DFT results

CH3OH* → CH2OH* + H* on Rh(111) precovered with 6.0 CO/nm², surface cell area 1.01 nm²
functional: harmonic transition-state theory on optB88-vdW//rev-vdW-DF2
remark: the same calculation in rev-vdW-DF2 missed its lab check on clean surfaces' barriers
log10 of the forward rate coefficient in s⁻¹ at 200 °C: 5.3
log10 of the forward rate coefficient in s⁻¹ at 300 °C: 6.6
log10 of the forward rate coefficient in s⁻¹ at 400 °C: 7.5
log10 of the reverse rate constant in s⁻¹ at 300 °C, per site at unit coverages: 7.2

reaction CH3CH(CH3)NC(CH3)(O)NCH(CH3)CH3* → iPr-amd* + O* on Cu(111), iPr-amd: N,N'-diisopropylacetamidinate
functional: harmonic transition-state theory on rev-vdW-DF2
remark: this method missed its lab check on barriers
log10 of the forward rate coefficient in s⁻¹ at 200 °C: 12.4
log10 of the forward rate coefficient in s⁻¹ at 300 °C: 12.5
log10 of the forward rate coefficient in s⁻¹ at 400 °C: 12.5
log10 of the reverse rate constant in s⁻¹ at 300 °C, per site at unit coverages: 0.2

surface reaction MoO2Cl2(ads) + BH2(ads) → MoO2Cl(ads) + BH2Cl(ads) on Mo(110)
functional: harmonic transition-state theory on r2SCAN+rVV10//rev-vdW-DF2
remark: the same calculation in rev-vdW-DF2 missed its lab check on barriers; no saddle was found on the path
log10 of the site-normalized forward rate constant in s⁻¹ at unit coverages, 200 °C: -0.2
log10 of the site-normalized forward rate constant in s⁻¹ at unit coverages, 300 °C: 2.1
log10 of the site-normalized forward rate constant in s⁻¹ at unit coverages, 400 °C: 3.7
log10 of the reverse rate constant in s⁻¹ at 300 °C, per site at unit coverages: 8.4

the reaction cyclo[CH(SiCl)CHCHCHCH]* → (Cp)* + SiCl* on Si-terminated tetragonal MoSi2(112)
functional: harmonic transition-state theory on rev-vdW-DF2
remark: this method missed its lab check on barriers; the surface itself rearranges
log10 of the forward rate coefficient in s⁻¹ at 200 °C: 5.2
log10 of the forward rate coefficient in s⁻¹ at 300 °C: 6.8
log10 of the forward rate coefficient in s⁻¹ at 400 °C: 7.9

dissociation of adsorbed TaF2 into TaF* and F* on Al-terminated Al3Ta(110)
functional: harmonic transition-state theory on r2SCAN+rVV10//rev-vdW-DF2
remark: the same calculation in rev-vdW-DF2 missed its lab check on barriers; DFT didn't follow the whole path
log10 of the forward rate coefficient in s⁻¹ at 200 °C: 4.1
log10 of the forward rate coefficient in s⁻¹ at 300 °C: 5.6
log10 of the forward rate coefficient in s⁻¹ at 400 °C: 6.6
log10 of the reverse rate constant in s⁻¹ at 300 °C, per site at unit coverages: 7.9

conversion of adsorbed Ir(acac)2 and adsorbed O to adsorbed Ir(CH3C(O)CC(CH3)O)(acac) and adsorbed OH on Ir(111), acac: acetylacetonate
functional: harmonic transition-state theory on r2SCAN+rVV10//rev-vdW-DF2
remark: the same calculation in rev-vdW-DF2 missed its lab check on barriers; the barrier may be too low, as DFT didn't follow the whole path
log10 of the site-normalized forward rate constant in s⁻¹ at unit coverages, 200 °C: -2.6
log10 of the site-normalized forward rate constant in s⁻¹ at unit coverages, 300 °C: -0.1
log10 of the site-normalized forward rate constant in s⁻¹ at unit coverages, 400 °C: 1.7
log10 of the reverse rate constant in s⁻¹ at 300 °C, per site at unit coverages: -4.8

CHCCHCHC* dissociation into CHCCH* + CHC* on the nitrogen-terminated (10-11) surface of ε-TaN
functional: harmonic transition-state theory on RPBE//rev-vdW-DF2
remark: the barrier may be far too high, as the path may not begin at the reactant's lowest pose
log10 of the forward rate coefficient in s⁻¹ at 200 °C: -2.3
log10 of the forward rate coefficient in s⁻¹ at 300 °C: 0.4
log10 of the forward rate coefficient in s⁻¹ at 400 °C: 2.3
log10 of the reverse rate constant in s⁻¹ at 300 °C, per site at unit coverages: -1.2

Ti(NH)I(ads) → Ti(NH)(ads) + I(ads) on TiN(100) with mixed N/Ti termination
functional: harmonic transition-state theory on r2SCAN+rVV10//rev-vdW-DF2
remark: the same calculation in rev-vdW-DF2 missed its lab check on barriers
log10 of the forward rate coefficient in s⁻¹ at 200 °C: -2.2
log10 of the forward rate coefficient in s⁻¹ at 300 °C: 0.4
log10 of the forward rate coefficient in s⁻¹ at 400 °C: 2.2
log10 of the reverse rate constant in s⁻¹ at 300 °C, per site at unit coverages: 12.2

elementary step CH3C(C)CHC(CH3)CHO* + O* → CH3C(C)CHC(CH3)CO* + OH* on Ru(0001)
functional: harmonic transition-state theory on RPBE//rev-vdW-DF2
remark: a lower path, on which other bonds change too, may exist
log10 of the site-normalized forward rate constant in s⁻¹ at unit coverages, 200 °C: -1.6
log10 of the site-normalized forward rate constant in s⁻¹ at unit coverages, 300 °C: 1.0
log10 of the site-normalized forward rate constant in s⁻¹ at unit coverages, 400 °C: 2.9
log10 of the reverse rate constant in s⁻¹ at 300 °C, per site at unit coverages: 0.0

CH3NH* → CH3N* + H* on the Si/Ti-terminated C54-TiSi2(131) surface (lattice parameters a < b < c)
functional: harmonic transition-state theory on r2SCAN+rVV10//rev-vdW-DF2
remark: the same calculation in rev-vdW-DF2 missed its lab check on barriers
log10 of the forward rate coefficient in s⁻¹ at 200 °C: 3.5
log10 of the forward rate coefficient in s⁻¹ at 300 °C: 5.2
log10 of the forward rate coefficient in s⁻¹ at 400 °C: 6.4
log10 of the reverse rate constant in s⁻¹ at 300 °C, per site at unit coverages: 0.1

reaction Al(Me-amd)(CH3)2* → Al(CH3)2* + Me-amd* on Ni(111), Me-amd: N,N'-dimethylacetamidinate
functional: harmonic transition-state theory on RPBE//rev-vdW-DF2
remark: the reactant is unbound in this method, so this means little
log10 of the forward rate coefficient in s⁻¹ at 200 °C: 8.7
log10 of the forward rate coefficient in s⁻¹ at 300 °C: 9.5
log10 of the forward rate coefficient in s⁻¹ at 400 °C: 10.1

dissociation of adsorbed SiClF2 into SiF2* and Cl* on Si-terminated CoSi2(111)
functional: harmonic transition-state theory on rev-vdW-DF2
remark: this method missed its lab check on barriers
log10 of the forward rate coefficient in s⁻¹ at 200 °C: 8.1
log10 of the forward rate coefficient in s⁻¹ at 300 °C: 8.9
log10 of the forward rate coefficient in s⁻¹ at 400 °C: 9.5
log10 of the reverse rate constant in s⁻¹ at 300 °C, per site at unit coverages: 11.0

Ir(CH2CHCH2)* → Ir* + CH2CHCH2* on the Si-terminated IrSi(011) surface (b < a < c)
functional: harmonic transition-state theory on optB88-vdW//rev-vdW-DF2
remark: the same calculation in rev-vdW-DF2 missed its lab check on barriers; the surface itself rearranges; the barrier may be far too high, as the path may not begin at the reactant's lowest pose
log10 of the forward rate coefficient in s⁻¹ at 200 °C: -1.5
log10 of the forward rate coefficient in s⁻¹ at 300 °C: 1.0
log10 of the forward rate coefficient in s⁻¹ at 400 °C: 2.8
log10 of the reverse rate constant in s⁻¹ at 300 °C, per site at unit coverages: 7.8

Al(C2H5)F(ads) → Al(C2H5)(ads) + F(ads) on IrAl(110) with mixed Al/Ir termination
functional: harmonic transition-state theory on r2SCAN+rVV10//rev-vdW-DF2
remark: the same calculation in rev-vdW-DF2 missed its lab check on barriers
log10 of the forward rate coefficient in s⁻¹ at 200 °C: 2.1
log10 of the forward rate coefficient in s⁻¹ at 300 °C: 4.1
log10 of the forward rate coefficient in s⁻¹ at 400 °C: 5.4
log10 of the reverse rate constant in s⁻¹ at 300 °C, per site at unit coverages: 11.7

reaction MoCpN* → Mo(Cp)* + N* on Mo/N-terminated β-Mo2N(001)
functional: harmonic transition-state theory on RPBE//rev-vdW-DF2
log10 of the forward rate coefficient in s⁻¹ at 200 °C: 8.0
log10 of the forward rate coefficient in s⁻¹ at 300 °C: 9.0
log10 of the forward rate coefficient in s⁻¹ at 400 °C: 9.6
log10 of the reverse rate constant in s⁻¹ at 300 °C, per site at unit coverages: 8.1

the reaction ring-C6* → chain-C6* on Al/Rh-terminated RhAl(110), chain-C6: a chain of bare carbon atoms, ring-C6: a ring of bare carbon atoms
functional: harmonic transition-state theory on RPBE//rev-vdW-DF2
log10 of the forward rate coefficient in s⁻¹ at 200 °C: 9.1
log10 of the forward rate coefficient in s⁻¹ at 300 °C: 9.9
log10 of the forward rate coefficient in s⁻¹ at 400 °C: 10.4
log10(k_rev/s⁻¹) at 300 °C: -6.8

the reaction SiClI* → SiI* + Cl* on Si-terminated TaSi2(10-12)
functional: harmonic transition-state theory on optB88-vdW//rev-vdW-DF2
remark: the same calculation in rev-vdW-DF2 missed its lab check on barriers
log10 of the forward rate coefficient in s⁻¹ at 200 °C: 8.7
log10 of the forward rate coefficient in s⁻¹ at 300 °C: 9.4
log10 of the forward rate coefficient in s⁻¹ at 400 °C: 9.9
log10 of the reverse rate constant in s⁻¹ at 300 °C, per site at unit coverages: 3.9

cleavage of Ti(C2H5)(CH3)Cl2* into Ti(CH3)Cl2* and C2H5* on γ-TiAl(110) terminated by Al
functional: harmonic transition-state theory on r2SCAN+rVV10//rev-vdW-DF2
remark: the same calculation in rev-vdW-DF2 missed its lab check on barriers; the energy of spin polarization is rev-vdW-DF2's; the slab's lower magnetic state isn't used
log10 of the forward rate coefficient in s⁻¹ at 200 °C: 6.1
log10 of the forward rate coefficient in s⁻¹ at 300 °C: 7.4
log10 of the forward rate coefficient in s⁻¹ at 400 °C: 8.4
log10 of the reverse rate constant in s⁻¹ at 300 °C, per site at unit coverages: 9.9

reaction Al(CH3CH(CH2)CH3)* → Al* + CH3CH(CH2)CH3* on Al/Sc-terminated Al3Sc(111) precovered with 13.8 Al per nm², surface cell area 1.16 nm²
functional: harmonic transition-state theory on r2SCAN+rVV10//rev-vdW-DF2
remark: the same calculation in rev-vdW-DF2 missed its lab check on clean surfaces' barriers
log10 of the forward rate coefficient in s⁻¹ at 200 °C: 1.9
log10 of the forward rate coefficient in s⁻¹ at 300 °C: 3.7
log10 of the forward rate coefficient in s⁻¹ at 400 °C: 5.0
log10 of the reverse rate constant in s⁻¹ at 300 °C, per site at unit coverages: 7.8

reaction Ni(iPr-amd)* → Ni* + iPr-amd* on Ni-terminated δ-Ni2Si(100) (axes b < a < c), iPr-amd: N,N'-diisopropylacetamidinate
functional: harmonic transition-state theory on RPBE//rev-vdW-DF2
log10 of the forward rate coefficient in s⁻¹ at 200 °C: 10.9
log10 of the forward rate coefficient in s⁻¹ at 300 °C: 11.2
log10 of the forward rate coefficient in s⁻¹ at 400 °C: 11.5
log10 of the reverse rate constant in s⁻¹ at 300 °C, per site at unit coverages: 8.8

dissociation of adsorbed SiH2Cl into SiH2* and Cl* on Si-terminated NbSi2(10-12)
functional: harmonic transition-state theory on r2SCAN+rVV10//rev-vdW-DF2
remark: the same calculation in rev-vdW-DF2 missed its lab check on barriers
log10 of the forward rate coefficient in s⁻¹ at 200 °C: 9.3
log10 of the forward rate coefficient in s⁻¹ at 300 °C: 9.9
log10 of the forward rate coefficient in s⁻¹ at 400 °C: 10.3
log10 of the reverse rate constant in s⁻¹ at 300 °C, per site at unit coverages: 5.1

reaction SiCl3I* → SiCl3* + I* on Ru/Si-terminated CsCl-type RuSi(110)
functional: harmonic transition-state theory on optB88-vdW//rev-vdW-DF2
remark: the same calculation in rev-vdW-DF2 missed its lab check on barriers
log10 of the forward rate coefficient in s⁻¹ at 200 °C: 9.1
log10 of the forward rate coefficient in s⁻¹ at 300 °C: 9.7
log10 of the forward rate coefficient in s⁻¹ at 400 °C: 10.2
log10 of the reverse rate constant in s⁻¹ at 300 °C, per site at unit coverages: -4.8
log10 of the reactive uptake coefficient per gas-surface collision at T = 300 °C: -0.6

AlH2(CH3)* → AlH2* + CH3* on Al/Ni-terminated NiAl(110)
functional: harmonic transition-state theory on optB88-vdW//rev-vdW-DF2
remark: the same calculation in rev-vdW-DF2 missed its lab check on barriers
log10 of the forward rate coefficient in s⁻¹ at 200 °C: 3.5
log10 of the forward rate coefficient in s⁻¹ at 300 °C: 5.1
log10 of the forward rate coefficient in s⁻¹ at 400 °C: 6.1
log10 of the reverse rate constant in s⁻¹ at 300 °C, per site at unit coverages: 12.2
log10 of the reactive uptake coefficient per gas-surface collision at T = 300 °C: 0.0

dissociation of adsorbed SiF2 into SiF* and F* on Si-terminated Mo5Si3(110)
functional: harmonic transition-state theory on RPBE//rev-vdW-DF2
log10 of the forward rate coefficient in s⁻¹ at 200 °C: 1.2
log10 of the forward rate coefficient in s⁻¹ at 300 °C: 3.1
log10 of the forward rate coefficient in s⁻¹ at 400 °C: 4.5
log10 of the reverse rate constant in s⁻¹ at 300 °C, per site at unit coverages: 7.4
log10 of the reactive uptake coefficient per gas-surface collision at T = 300 °C: 0.0